Computed values

Q: What does vdW-DF give for the (110) surface of Ir3Rh2 [I4/mmm] (3.8 Å film)?
A: The density of states within about 0.2 eV of the Fermi energy is 1.966 states/eV per atom.

Task: estimate the hybrid DFT (HSE06) result for a (101) film of Fe3Pt2Pd (about 10 Å thick ({301} on the underlying tetragonal axes), with Ag for the outermost Pt).
Answer: density of states within about 0.2 eV of the Fermi energy 0.364 states/eV per atom, spin polarization near the Fermi level -34.81 % and largest single-site spin moment (m_max) 3.478 μB

Q: What does DFT-PBEsol give for the (100) ZrTiCu surface [I4mm] (9.2 Å thick film)?
A: The density of states within about 0.2 eV of the Fermi energy is 1.215 states/eV per atom.

Q: What does r2SCAN+D3(BJ)-ATM+SOC give for the (100) W₂P₃ surface [C2/m] (10.4 Å thick film)?
A: The density of states within about 0.2 eV of the Fermi energy is 0.385 states/eV per atom.